DFT results

## nickel(II) metaborate (I$\bar{4}$2d)
r2SCAN+U results
saturation magnetic polarisation J$_{s}$: 0.25 T